According to MACE-MPA-0+D3(BJ) (machine-learned potential), Lu$_{2}$InBiO$_{6}$ in No. 146 has a V/N of 14.1 Å3/atom. At the PBEsol level, HfScNi$_{4}$Si$_{4}$ in No. 65 shows a density of 7.083 g/cm^3, an average nearest-neighbor distance ⟨d$_{NN}$⟩ of 2.371 Å, a lattice parameter along the a axis of 5.293 Å, a unit-cell edge length b of 9.568 Å, a lattice constant c of 5.283 Å and a mean separation ⟨d⟩ between scandium and its 16 closest neighbors of 2.961 Å. At the r²SCAN level, TaCu$_{3}$ in No. 225 shows a density of states within about 0.2 eV of the Fermi energy of 0.344 states/eV per atom and an average Fermi velocity of 4.806 10⁵ m/s. At the r²SCAN level, Na3PS4 in Pmn21 shows a lowest ω$_{opt}$(Γ) (< 0 if imaginary) of 34.39 1/cm. According to r²SCAN, LaYRu$_{2}$Ge$_{2}$Si$_{4}$ in No. 38 has a V/N of 18.1 Å3/atom. According to GW (G₀W₀@HSE06), PbCdBr$_{2}$I$_{2}$ in No. 12 (+1.12% shear strain between [010] and [001]) has a calculated E$_{g}$ of 4.23 eV. According to PBEsol, CdHOBr in No. 186 (+3% biaxial strain in the (0001) plane) (remark: without LO-TO splitting) has a highest Γ-point phonon frequency of 3543 1/cm. According to PBEsol, W$_{2}$IrRu in No. 65 has a transverse acoustic velocity v$_{T}$ in polycrystalline form of 3.047 km/s and a Debye temperature Θ$_{D}$ from the average sound velocity of 413.4 K.